DFT results

Compound	Space group	Method	Remark	Result
AlSbO<sub>4</sub> (aluminum antimonate)	No. 65	r²SCAN	-	effective longitudinal optical phonon frequency 88 meV
LiMgAl<sub>3</sub>H<sub>12</sub> (lithium magnesium alanate)	No. 14	r²SCAN	-	frequency of the highest phonon mode 2024 cm⁻¹; ω<sub>LO</sub>,max at Γ 2024 cm⁻¹; average phonon frequency ⟨ω⟩ 805 cm⁻¹; first-moment Debye temperature 1545 K; width of the largest phonon bandgap 799 cm⁻¹; ZPVE 149.8 meV per atom
Mn(H<sub>2</sub>PO<sub>4</sub>)<sub>2</sub>·2H<sub>2</sub>O	No. 14	r²SCAN+U+rVV10	-	rms displacement of Mn along the a axis at 298 K 0.106 angstrom; RMS atomic displacement (Mn, b axis, 298 K) 0.092 angstrom; rms thermal displacement of Mn atoms parallel to c at 298 K 0.097 angstrom; rms displacement of H along the a axis at 298 K 0.166 angstrom; RMS atomic displacement (H, b axis, 298 K) 0.165 angstrom; rms thermal displacement of H atoms parallel to c at 298 K 0.158 angstrom
polar Dion–Jacobson phase CsNdNb<sub>2</sub>O<sub>7</sub>	-	r²SCAN	signs depend on the cell's orientation	piezoelectric stress constant (e<sub>15</sub>) 0.02 C m⁻²; piezoelectric stress constant (e<sub>24</sub>) 1.77 C m⁻²; piezoelectric stress constant (e<sub>31</sub>) 0.05 C m⁻²; piezoelectric stress constant (e<sub>32</sub>) 0.00 C m⁻²; piezoelectric stress constant (e<sub>33</sub>) 1.16 C m⁻²